First-principles data

With DFT-PBEsol, we obtain for ordered In0.75Al0.25Sb0.5As0.5 (No. 5) (remark: without LO-TO splitting) a highest phonon wavenumber at q = 0 (without LO–TO splitting) of 331 1/cm.
With DFT (LDA), we obtain for ordered HgSe0.5Te0.5 (No. 12) a density of electronic states g(E) within roughly 0.2 eV on either side of the Fermi level of 0.430 states/eV per atom.
Calculations on ordered Ga0.4Al0.6P0.6As0.4 (No. 160) (+1.5% uniaxial deformation along [0001]) with DFT-PBE yield an energy relative to the unstrained structure of 2.006 meV/atom and a uniaxial stress (tension positive) of 2.026 GPa.
Calculations on Fe1 Mn1 (No. 221) (at 10 GPa) with MS2 yield a density of electronic states g(E) within roughly 0.2 eV on either side of the Fermi level of 0.740 states/eV per atom, an average band velocity magnitude at EF of 4.475 10⁵ m/s, an electron spin polarization in an energy window around EF of 77.81 % and a maximum site-projected spin moment of 2.309 Bohr magnetons.
Calculations on Co1 Fe3 O16 Sb8 (No. 21) with PBE+U yield an a of 12.28 Å, a unit-cell edge length b of 12.37 Å and a cell parameter along the c axis of 6.080 Å.
With DFT-PBE, we obtain for Ag1 Cr1 F6 Rb2 (No. 225) (ε = -3% along [110], all other strain components zero) a mean nearest-neighbor separation of 2.195 Å, a shortest center-to-vertex distance in the F coordination polyhedron of 1.932 Å and a longest F bond length in the first coordination shell of 1.937 Å.
Calculations on Ag6 Cl8 Mg1 (No. 225) (-1.6% (110) biaxial strain) with PET-OMAD-S (machine-learned potential) yield an atomic volume of 21.2 A^3/atom.
With DFT-PBEsol, we obtain for cubic perovskite SrFeO3 (Pm-3m) a density of electronic states g(E) within roughly 0.2 eV on either side of the Fermi level of 0.222 states/eV per atom, an electron spin polarization in an energy window around EF of -30.62 %, a Voigt–Reuss–Hill shear modulus of 102.2 GPa, a polycrystalline Young's modulus (Hill) of 255.8 GPa, a second-order elastic constant C11 of 293.8 GPa and a second-order elastic constant C12 of 110.1 GPa.